the reaction Rh(acac)(cod)* → Rh(CH3C(O)CHC(CH2)O)(cod)* + H* on Rh(211) precovered with 11.2 B per nm² (1.78 nm² cell, acac: acetylacetonate, cod: 1,5-cyclooctadiene) was studied in harmonic transition-state theory on rev-vdW-DF2 (remark: this method missed its lab check on clean surfaces' barriers; the surface itself rearranges; may be too fast, as any rise to the separated fragments isn't counted), where its log₁₀ of the forward rate constant kf (s⁻¹) at 200 °C equals 8.3, its log₁₀ of the forward rate constant kf (s⁻¹) at 300 °C equals 9.0, its log₁₀ of the forward rate constant kf (s⁻¹) at 400 °C equals 9.6 and its log10 of the reactive uptake coefficient per gas-surface collision at T = 300 °C equals 0.0. the elementary step HCHO* → HCO* + H* on F-covered Ru(0001) with 11.8 preadsorbed F atoms per nm² (1.02 nm² cell) was studied in harmonic transition-state theory on RPBE//rev-vdW-DF2 (remark: the barrier may be far too high, as the path may not begin at the reactant's lowest pose), where its log₁₀ of the forward rate constant kf (s⁻¹) at 200 °C equals 1.2, its log₁₀ of the forward rate constant kf (s⁻¹) at 300 °C equals 3.1, its log₁₀ of the forward rate constant kf (s⁻¹) at 400 °C equals 4.5 and its log10 kb (s⁻¹ per site, unit coverages) at 300 °C equals 13.1. the reaction Ir(hfac)(CO)2* → Ir(hfac)(CO)* + CO* on Ir(211) precovered with 5.5 CH3 per nm² (1.82 nm² cell, hfac: hexafluoroacetylacetonate) was studied in harmonic transition-state theory on r2SCAN+rVV10//rev-vdW-DF2 (remark: the same calculation in rev-vdW-DF2 missed its lab check on clean surfaces' barriers; the saddle has no imaginary mode on a rigid slab; may be too fast, as any rise to the separated fragments isn't counted), where its log₁₀ of the forward rate constant kf (s⁻¹) at 200 °C equals 12.5, its log₁₀ of the forward rate constant kf (s⁻¹) at 300 °C equals 12.5, its log₁₀ of the forward rate constant kf (s⁻¹) at 400 °C equals 12.5 and its log10(reaction probability per collision from the gas) at 300 °C, site blocking by the layer ignored equals 0.0.